Computed values

[r2SCAN with spin-orbit coupling] Cu2CdSiTe2Se2 (C2, no. 5): r2SCAN+SOC band gap = 0.67 eV
[r2SCAN+rVV10] Sr3ErRhO6 (R-3c, no. 167), (11-20) face: specific surface energy = 1.18 J m-2